Calculated properties

rev-vdW-DF2 run on bare Ta(110), ordered monolayer of the amine C18H39N (R-NH2 → RNH2*, R = octadecyl), 5.21 molecules per nm², 2 per cell (remark: this kind of calculation missed its lab check; such changes were mostly too negative) finished: coating-induced work function change = -3.04 eV
DFT (r2SCAN) run on amorphous InGaZnO_x (In/Ga/Zn molar ratio 5/1/3), In atom (bonded to 5 O; 3.99 Å from the defect) at an O vacancy holding one H (charge -1; as H on metal; the missing O was bonded to 4 In; nearest metals In at 1.8 Å, In at 1.9 Å, In at 2.1 Å, In at 2.8 Å and Ga at 3.7 Å) (remark: such values missed their lab check, which had only other elements; a learned potential made the glass; it may ionize in a larger cell; metals trap two of the electrons, and in HSE06 such forms are almost never as stable as charge +1) finished: ¹¹⁵In quadrupole coupling C_Q (eQV_zz/h) = 271 MHz, EFG asymmetry parameter η = 0.11
RPBE run on Zn substituting for Ir at the Σ5 (310)[001] symmetric tilt grain boundary in CsCl-type IrAl, one solute atom per 0.85 nm² (remark: not checked against measurements) finished: lowest segregation energy, referenced to a substitutional site in bulk IrAl (negative values favour segregation) = -1.05 eV
TASK on r²SCAN geometries run on aluminum-doped Si3Ge (P-4m2) containing 1.9×10²⁰ cm⁻³ of substitutional Al_Si (0.521% of that sublattice), long-range-ordered alloy, q = 0 dopant with periodic images, nearest neighbors 2 Si and 2 Ge, r2SCAN lattice of the undoped host, site point group mm2, no SOC (remark: not checked against measurements; another form is close in energy, and other methods may prefer it) finished: distance of E_F below the VB edge = 0.126 eV, energy difference between the conduction band edge and the Fermi level (E_c − E_F) = 0.852 eV